| crystal | space group | case | theory | remark | result |
|---|---|---|---|---|---|
| FrCu$_3$S$_2$ | P$\bar{3}$m1 | - | r2SCAN meta-GGA | - | theoretical smallest direct gap 1.926 eV |
| BaCdAu$_2$Ga | I$\bar{4}$m2 | - | DFT (PBEsol) | - | lowest q = 0 optical phonon frequency ν$_{opt}$ (minus sign if imaginary) 43.11 cm^-1; ρ$_{ph}$(300 K) in the ab plane 26.48 μΩ cm; phonon-limited resistivity along the c axis at 300 K 59.83 μΩ cm; EPC constant λ 0.644; electronic mean free path at T = 300 K 4.882 nm |
| ZrSnPt3Se10 | P3m1 | - | rVV10 | - | elastic stiffness c33 41.16 GPa; elastic stiffness c44 14.69 GPa; Poisson's ratio (Hill) 0.277 |
| ZrSi2-type hafnium digermanide | - | biaxial ε$_∥$ = -3%, (010) plane | r2SCAN meta-GGA | - | longest Ge bond length in the first coordination shell 2.852 angstrom; strain perpendicular to the (010) plane 2.832 % |
| NiSi$_2$P$_3$ | Imm2 | - | HSE06 hybrid DFT | - | near-Fermi-level density of states (DOS, window half-width ≈ 0.2 eV) 0.136 states/eV per atom |
| LaTaN$_2$Te | P4mm | - | DFT (PBEsol) | without LO-TO splitting | ω$_{max}$(Γ) 556 cm^-1 |
| Au2AgPdIn2 | C2 | - | r2SCAN meta-GGA | - | Poisson's ratio (Hill) 0.412; longitudinal sound speed in the polycrystalline material 3.277 km s⁻¹; speed of sound (shear waves, polycrystal) 1.266 km s⁻¹; Debye temperature Θ$_D$ from the average sound velocity 162.4 K |
| α-silicon nitride | P31c | (11$\bar{2}$0) in-plane biaxial strain of +4.5%, no out-of-plane cell relaxation | r2SCAN meta-GGA | - | elastic strain energy 71.67 meV per atom; average in-plane stress (tensile positive) 22.43 GPa |
| CsKH$_2$Cl$_4$ | I422 | - | DFT (PBEsol) | - | elastic stiffness c44 4.65 GPa; Hill shear modulus 3.76 GPa; Young's modulus (Voigt–Reuss–Hill average) 10.39 GPa; Poisson's ratio (Hill) 0.382 |
| Ba$_2$TlVO$_6$ | I4/m | at the lattice parameters of Ba$_2$TlNbO$_6$ | DFT (PBEsol) | doubtful | lowest q = 0 optical phonon frequency ν$_{opt}$ (minus sign if imaginary) -75.09 cm^-1 |
| Co9Ni2Ir | P-62m | - | DFT-LDA | - | magnetic moment per atom 1.31 Bohr magnetons per atom |
| Mo$_2$RhCu | Pmmm | - | vdW-DF-C09 | doubtful: it includes the strain energy of another functional's geometry | enthalpy of formation 0.02 eV/atom |
| Ti$_3$MnFe$_2$ | P4/mmm | at p = 4 GPa | SCAN | - | magnetic moment per atom 0.09 Bohr magnetons per atom |
| Ta$_4$W | R$\bar{3}$m | - | r2SCAN meta-GGA | - | average volume per atom 17.5 A^3/atom |
| Al$_3$PAs$_2$ | Imm2 | at p = 4 GPa | MN12-SX | - | theoretical smallest direct gap 2.300 eV |
| Cu$_2$HgSiSe$_4$ | I$\bar{4}$2m | (001) in-plane biaxial strain of -4.5%, no out-of-plane cell relaxation | r2SCAN meta-GGA | - | elastic strain energy 47.43 meV per atom; average in-plane stress (tensile positive) -8.352 GPa |